Relaxed structures from a DFT study of Mo(PhEt)2 adsorbed on Mo(110) precovered with 4.6 NH per nm²

They can include metastable forms and reference structures, such as a clean host or a free molecule. Learned potentials proposed many of the starting structures, and made any amorphous part.

A slab (C16H28Mo101N8), relaxed in rev-vdW-DF2 with the first 50 atoms held:
153
Lattice="13.6343 0 0 -4.5448 12.8545 0 0 0 30" pbc="T T F"
Mo 0 0 6
Mo 2.727 0 6
Mo 5.454 0 6
Mo 8.181 0 6
Mo 10.907 0 6
Mo -0.909 2.571 6
Mo 1.818 2.571 6
Mo 4.545 2.571 6
Mo 7.272 2.571 6
Mo 9.998 2.571 6
Mo -1.818 5.142 6
Mo 0.909 5.142 6
Mo 3.636 5.142 6
Mo 6.363 5.142 6
Mo 9.089 5.142 6
Mo -2.727 7.713 6
Mo 0 7.713 6
Mo 2.727 7.713 6
Mo 5.454 7.713 6
Mo 8.181 7.713 6
Mo -3.636 10.284 6
Mo -0.909 10.284 6
Mo 1.818 10.284 6
Mo 4.545 10.284 6
Mo 7.272 10.284 6
Mo 0.909 1.286 8.226
Mo 3.636 1.286 8.226
Mo 6.363 1.286 8.226
Mo 9.089 1.286 8.226
Mo 11.816 1.286 8.226
Mo 0 3.856 8.226
Mo 2.727 3.856 8.226
Mo 5.454 3.856 8.226
Mo 8.181 3.856 8.226
Mo 10.907 3.856 8.226
Mo -0.909 6.427 8.226
Mo 1.818 6.427 8.226
Mo 4.545 6.427 8.226
Mo 7.272 6.427 8.226
Mo 9.999 6.427 8.226
Mo -1.818 8.998 8.226
Mo 0.909 8.998 8.226
Mo 3.636 8.998 8.226
Mo 6.363 8.998 8.226
Mo 9.089 8.998 8.226
Mo -2.727 11.569 8.226
Mo 0 11.569 8.226
Mo 2.727 11.569 8.226
Mo 5.454 11.569 8.226
Mo 8.181 11.569 8.226
Mo 10.95 0.028 10.45
Mo -0.867 2.573 10.427
Mo 1.828 2.591 10.419
Mo 7.294 2.559 10.414
Mo 6.366 5.122 10.446
Mo 2.696 7.698 10.413
Mo 10.884 7.69 10.399
Mo -0.894 10.268 10.419
Mo 4.529 10.268 10.439
Mo 0.034 0.004 10.483
Mo 5.503 0.014 10.458
Mo 4.544 2.59 10.458
Mo 10.019 2.58 10.457
Mo -1.808 5.124 10.465
Mo 0.921 5.136 10.459
Mo 9.069 5.134 10.472
Mo 3.619 5.159 10.471
Mo -0.01 7.703 10.472
Mo 5.439 7.705 10.485
Mo 8.167 7.706 10.502
Mo -3.603 10.269 10.453
Mo 1.809 10.268 10.469
Mo 7.282 10.259 10.459
Mo -1.774 12.843 10.477
Mo 3.668 12.852 10.511
Mo 5.501 3.892 12.546
Mo 0.968 1.223 12.634
Mo 3.571 1.333 12.619
Mo 0.056 3.838 12.642
Mo 10.948 3.771 12.566
Mo -0.967 6.428 12.603
Mo 4.547 6.414 12.581
Mo 10.074 6.351 12.641
Mo -1.906 8.83 12.622
Mo 3.567 8.927 12.612
Mo 0.846 9.098 12.611
Mo -2.563 11.418 12.607
Mo 8.344 11.506 12.65
Mo 5.691 11.626 12.64
Mo 6.338 1.321 12.721
Mo 9.065 1.292 12.738
Mo 11.826 1.273 12.72
Mo 2.768 3.792 12.721
Mo 8.161 3.819 12.656
Mo 1.779 6.434 12.671
Mo 7.266 6.464 12.737
Mo 9.055 8.956 12.674
Mo 6.27 9.085 12.68
Mo 2.909 11.523 12.71
Mo 0.188 11.696 12.666
N -0.92 10.273 13.75
N 4.538 10.315 13.829
N 7.656 0.34 13.949
N 13.264 0.272 13.915
N 8.697 5.409 13.896
N 10.436 0.368 13.978
N 4.861 0.459 13.958
N 7.612 8.138 13.955
C 0.287 5.617 14.491
H -0.617 6.243 14.743
C 1.302 3.358 14.849
H 4.545 6.558 14.777
H -0.948 10.269 14.778
H 13.326 0.152 14.932
C 0.096 4.183 14.877
H 8.802 5.34 14.914
H 4.525 10.32 14.857
H 7.75 0.283 14.97
H 10.504 0.29 15
H 4.932 0.425 14.98
H -0.903 3.749 15.004
C 1.564 6.248 14.973
H 7.738 8.095 14.973
H 1.227 2.293 15.09
C 2.611 3.99 15.089
C 2.73 5.429 15.255
H 1.56 7.297 15.281
H 3.43 3.345 15.41
H 5.409 4.402 15.663
C 4.024 6.084 15.661
H 3.777 6.956 16.292
C 5.038 5.181 16.351
H 12.412 2.026 16.488
Mo 1.128 4.804 16.711
H 5.911 5.768 16.671
H 10.782 1.794 17.159
H 11.272 4.196 17.222
H 4.6 4.693 17.235
C 11.807 2.109 17.405
C 11.8 3.542 17.938
H -1.238 6.196 17.966
H 12.204 1.397 18.143
C -0.482 4.158 18.22
C -0.359 5.585 18.182
H 0.627 2.288 18.386
C 0.681 3.377 18.416
C 0.901 6.219 18.461
H 0.972 7.308 18.459
C 1.959 4.013 18.611
H 2.85 3.398 18.746
C 2.041 5.432 18.73
H 11.207 3.58 18.871
H 3.006 5.912 18.902
